Simulation summary

Sb on the Te site (site 3 of 7) in monoclinic HgZn7SeTe7 (Pm, no. 6) (sublattice concentration 1/14) was studied in DFT (r2SCAN), where its energy of substitution equals 1.24 eV.
Within SevenNet-l3i5 (machine-learned potential), Ni on the Pt site (4-fold site) in orthorhombic Ca2Pt3AlSi4 (C222, no. 21) (sublattice concentration 1/9) is found to have an energy of substitution of 0.85 eV.
Within DFT (r2SCAN), S on the N site in cubic Fe7GaN2 (Fm-3m, no. 225) (sublattice concentration 1/8) (remark: doubtful: it includes the strain energy of another functional's geometry) is found to have an energy of substitution of 1.75 eV.
Mg on the Ga site in tetragonal In2GaP2As (I-4m2, no. 119) (sublattice concentration 1/5) was studied in hybrid DFT (HSE06), where its energy of substitution equals 0.49 eV.
Within DFT-PBEsol, Li on the W site in orthorhombic HfWSi (Pnma, no. 62) (sublattice concentration 1/8) is found to have an energy of substitution of 0.82 eV.
Within DFT-PBEsol, Mg on the Fe site in tetragonal FeF3 (I41/amd, no. 141) (sublattice concentration 1/8) is found to have an energy of substitution of -2.96 eV.
Within PET-OMAD-S (machine-learned potential), Al on the Ga site in chalcopyrite CuGaSe2 (I-42d, no. 122) (sublattice concentration 1/8) is found to have an energy of substitution of -0.56 eV.
P on the Ga site in hexagonal YGaO3 (P63cm, no. 185) (sublattice concentration 1/6) was studied in hybrid DFT (HSE06), where its energy of substitution equals 1.90 eV.
Within DFT (LDA), Br on the S site (next to 1 Pt and 2 Sn) in monoclinic Sn2PtS6 (C2/m, no. 12) (sublattice concentration 1/18) (remark: doubtful: it includes the strain energy of another functional's geometry) is found to have an energy of substitution of 0.33 eV.
Within SevenNet-l3i5 (machine-learned potential), Rh on the Pt site (next to 4 Cu and 8 Pt) in tetragonal Pt6CuSb (P4/mmm, no. 123) (sublattice concentration 1/24) is found to have an energy of substitution of 0.37 eV.
Ag substituting for Pd in Sc3Pd2Al3Si (P31m) (1 in 12) was studied in MACE-MPA-0 (machine-learned potential), where its energy of substitution equals 1.35 eV.
Pb on the As site (site 2 of 2) in monoclinic TaNb3As2P2 (C2, no. 5) (sublattice concentration 1/8) was studied in hybrid DFT (HSE06) (remark: doubtful: it includes the strain energy of another functional's geometry), where its energy of substitution equals 3.79 eV.
Cd substituting for Si in ZrSiO4 (I41/amd) (1 in 6) was studied in AM05 (remark: doubtful: it includes the strain energy of another functional's geometry), where its energy of substitution equals 11.19 eV.
Within DFT-PBEsol, Br substituting for Po in Ra2CuPoO6 (Fm-3m) (1 in 4) is found to have an energy of substitution of 3.40 eV.
Within r2SCAN+rVV10, Mn on the Mg site in tetragonal MgZr6Al (P4/mmm, no. 123) (sublattice concentration 1/4) is found to have an energy of substitution of -0.02 eV.
Nb substituting for Zr in YZrN2 (R-3m) (1 in 7) was studied in hybrid DFT (HSE06), where its energy of substitution equals 1.67 eV.
Within SCAN+rVV10, Ag on the Rh site in tetragonal MnFeRh4Al2 (P4/mmm, no. 123) (sublattice concentration 1/16) (remark: doubtful: it includes the strain energy of another functional's geometry) is found to have an energy of substitution of 2.11 eV.
Ru on the Cu site in orthorhombic SrCuO2 (Cmcm, no. 63) (sublattice concentration 1/8) was studied in DFT-PBEsol (remark: doubtful), where its energy of substitution equals 1.28 eV.
Within DFT (r2SCAN), Si substituting for Ga (site 5 of 6) in In2Ga6P7As (R3m) (1 in 18) is found to have an energy of substitution of 1.68 eV.
Within PET-OMAD-S+D3(BJ) (machine-learned potential), Sb on the Hg site in orthorhombic HHgOF (P212121, no. 19) (sublattice concentration 1/8) is found to have an energy of substitution of -1.56 eV.
Hg on the Cd site (site 5 of 5) in triclinic Cd5Zn2S7 (P1, no. 1) (sublattice concentration 1/10) was studied in DFT (LDA) (remark: doubtful: it includes the strain energy of another functional's geometry), where its energy of substitution equals 0.69 eV.
Within r2SCAN+D3(BJ)-ATM, In on the Ge site in monoclinic RbGeFBr2 (P21/m, no. 11) (sublattice concentration 1/6) (remark: doubtful: it includes the strain energy of another functional's geometry) is found to have an energy of substitution of 0.10 eV.
Within hybrid DFT (HSE06), Si on the P site in biphosphammite (H6PNO4) (sublattice concentration 1/4) (remark: doubtful: it includes the strain energy of another functional's geometry) is found to have an energy of substitution of 1.53 eV.
Within PET-MAD-S 1.6 (machine-learned potential), Sb on the As site (site 4 of 4) in triclinic GaAl4PAs4 (P1, no. 1) (sublattice concentration 1/12) is found to have an energy of substitution of 1.02 eV.
P substituting for Te (next to 4 Zn) in HgZn2S2Te (P3m1) (1 in 8) was studied in DFT (r2SCAN), where its energy of substitution equals 0.54 eV.
Within r2SCAN+SOC, Pd on the Zr site in tetragonal ZrO2 (sublattice concentration 1/16) (remark: doubtful: it includes the strain energy of another functional's geometry) is found to have an energy of substitution of 10.92 eV.
Se on the Si site in trigonal Mg2SiO4 (P-3m1, no. 164) (sublattice concentration 1/6) was studied in hybrid DFT (HSE06), where its energy of substitution equals 8.61 eV.
Within hybrid DFT (HSE06), Zn substituting for Ge in Sr2Ir2GaGe (P4mm) (1 in 4) is found to have an energy of substitution of 1.04 eV.
Pt on the Ir site in NiAs-type IrSb (sublattice concentration 1/24) was studied in r2SCAN+SOC (remark: doubtful: it includes the strain energy of another functional's geometry), where its energy of substitution equals -0.44 eV.
Within MACE-MPA-0 (machine-learned potential), Mg on the Ta site in rock-salt TaC (Fm-3m, no. 225) (sublattice concentration 1/16) is found to have an energy of substitution of 1.07 eV.
Within PET-OMat-S (machine-learned potential), Nb on the Ti site (next to 1 Rh, 1 Ta and 9 Ti) in triclinic Ti8Ta2Rh (P-1, no. 2) (sublattice concentration 1/24) is found to have an energy of substitution of 0.12 eV.
Bi on the Pb site (site 2 of 2) in rhombohedral LiIrPb2O6 (R3, no. 146) (sublattice concentration 1/8) was studied in DFT-PBEsol, where its energy of substitution equals -0.52 eV.